Simulation summary

Crystal & Case & Method & Remark & Result \\
\hline
AlN & arsenic dopant on an aluminum site, charge -3, spin 1/2, about C1 symmetry, nucleus: As with 1 N at 2.01 Å and 2 Al at 2.52 to 2.58 Å, part of the defect and with the most spin & DD-PBE0 on HSE06 geometries & this charge is never the stable one; the isotropic part lacks core polarization & isotropic ⁷⁵As hyperfine coupling a 87.9 MHz; axial ⁷⁵As hyperfine coupling b (A∥ = a + 2b) 189 MHz \\
amorphous InGaZnO4 of low density (5.53 g/cm³) & O atom (bonded to 3 In and 1 Zn; 3.14 Å from the defect) at interstitial H (charge -1; as a hydroxyl; nearest metals Zn at 2.4 Å, Zn at 2.5 Å, Zn at 2.7 Å, In at 3.2 Å and Ga at 3.3 Å) & HSE06 on r²SCAN geometries & such values missed their lab check; a learned potential made the glass; it may ionize in a larger cell; metals trap two of the electrons, and in HSE06 such forms are almost never as stable as charge +1; includes a lasting rearrangement of the glass & quadrupole coupling C_Q of ¹⁷O -3.17 MHz \\